Computed values

1. platinum gallium germanide (PtGaGe) in Pnma, No. 62: DFT-r2SCAN formation energy from the elements -0.3 eV/atom
2. fourfold-coordinated vacancy adjacent to Si in a 5 nm HfO2 film on 3.2 nm of SiO2: VASP (PBEsol, Makov-Payne) MW 4.12 V, base-10 logarithm of the retention time t_ret in s 8.41, log10 erase time (s) 0.314